With HSE06, we obtain for N on O's site in amorphous InGaZnO4 of low density (5.24 g/cm³) (at an O site originally bonded to Ga at 1.82 Å, Ga at 1.89 Å, Zn at 2.03 Å, Fermi level at the conduction band minimum, against ½N2 and ½O2) (remark: a learned potential made the glass; not checked against measurements, and a related check on crystals missed; one site in one model) a ΔEf (charge +1) of 6.16 eV and a ΔEf (charge -1) of 3.85 eV.
With RPBE//rev-vdW-DF2, we obtain for CC(O)CHC(C)O adsorbed on Rh(211) precovered with 5.6 O per nm² (1.07 nm² cell) (remark: the same calculation in rev-vdW-DF2 missed its lab check on clean surfaces; the layer rearranges into a higher form than its reference, and a lower one may exist; the search may have missed a lower arrangement of the layer) a formation energy relative to CH4(g), H2O(g) and H2(g) of 9.59 eV and a ΔE_ads relative to the clean surface (positive = weaker adsorption) of 1.40 eV.
With r2SCAN+rVV10//rev-vdW-DF2, we obtain for surface-bound CH2CH on (210)-oriented TiSi (silicon termination, axial lengths b < c < a) (remark: the same calculation in rev-vdW-DF2 missed its lab check) a formation energy ΔEf with respect to gaseous CH4 and H2 of 1.90 eV.
With r2SCAN+rVV10//rev-vdW-DF2, we obtain for adsorbed SiCl2CH3 on Ni/Si-terminated NiSi(111) (remark: the same calculation in rev-vdW-DF2 missed its lab check) a formation energy referenced to gas-phase CH4, SiH4, HCl and H2 of -2.77 eV.
Calculations on H interstitial (H_i) near the interface, o-HfO2(100) on a-SiO2 (0.8 Å into the amorphous SiO2 from interface 2, bonded to 1 O at charge +1, bonded to 2 Hf at charge -1, Fermi level at the VBM of orthorhombic HfO2, against H2 molecules) with HISS (remark: one site in one model; the H stays a proton, with its electrons on the stack's own atoms; not checked against measurements) yield a ΔEf, charge state 0 of 2.33 eV.
Calculations on cyclo[CH(SiH2)CHCHCHCH](ads) on CoSi2(111), Si-terminated with RPBE//rev-vdW-DF2 (remark: the same calculation in rev-vdW-DF2 missed its lab check) yield a formation energy relative to SiH4(g), CH4(g) and H2(g) of 6.70 eV.
With HSE06, we obtain for Si on Hf's site near the interface of HfO2 on Si(001) (4.1 Å into the amorphous HfO2 from interface 2, the lower (001) face of Si against HfO2, at a site bonded to 7 O, Fermi level at the VBM of Si, against Si and hcp Hf) (remark: one site in one model; not converged with the cell's size; a hybrid's energy for a metal is a doubtful reference; not checked against measurements) a ΔEf, charge state 0 of 3.39 eV.
Calculations on cyclo[C(CHCH3)CCHCHCH] adsorbed on Ru(10-15) with rev-vdW-DF2 (remark: this method missed its lab check) yield a formation energy ΔEf with respect to gaseous CH4 and H2 of 5.03 eV.
Calculations on a neutral Mo vacancy in MoSi2 [I4/mmm] with RPBE on r2SCAN geometries (remark: not checked against measurements; may not be converged with the cell's size) yield a formation energy relative to bulk Mo of 3.58 eV.
Calculations on H adatom on Mo(321) precovered with 7.2 C atoms per nm² (in-plane cell area 1.11 nm²) with rev-vdW-DF2 (remark: this method missed its lab check on clean surfaces; the surface itself rearranges) yield a H2(g)-referenced formation energy of -0.62 eV and a ΔE_ads relative to the clean surface (positive = weaker adsorption) of 0.15 eV.
Calculations on holes self-trapped as a peroxide in the +2 charge state in amorphous indium zinc oxide (In:Zn atomic ratio 1:1) (on atoms within a few Å of an O site at the top of the valence band, originally bonded to Zn at 1.95 Å, Zn at 1.97 Å, Zn at 2.16 Å, In at 2.17 Å, Fermi level at the conduction band minimum, against the perfect film) with DD-PBE0 (remark: a learned potential made the glass; not checked against measurements, and a related check on crystals missed; one site in one model) yield a ΔEf (charge +2) of 2.41 eV.
With rev-vdW-DF2, we obtain for Ti(cyclo[CCHCHCHCH])Cl3 adsorbed on N/Ti-terminated TiN(100) (remark: this method missed its lab check) a formation energy ΔEf with respect to solid titanium and gaseous CH4, HCl and H2 of -1.46 eV.